First-principles data

Compound  Case  Theory  Remark  Stable charge with the Fermi level at the VBM of amorphous In2O3 [e]  Stable charge with the Fermi level at the CBM of amorphous In2O3 [e]
V_O with 2 N substituting for 2 adjacent O, near the amorphous HfO2/amorphous In2O3 interface  0.0 Å into the amorphous HfO2 from interface 1  r²SCAN  one site in one model; shallow levels aren't counted; the defect moves or rebonds away from this site; includes a wider rearrangement of the stack  4  3